Calculated properties

## Hf3ZrO8 (I-42m)
Miller's rule for second-harmonic generation (r2SCAN's χ⁽²⁾, scaled to HSE06's gap) results
phase-matched effective d at 1064 nm in the best direction: 0.36 pm/V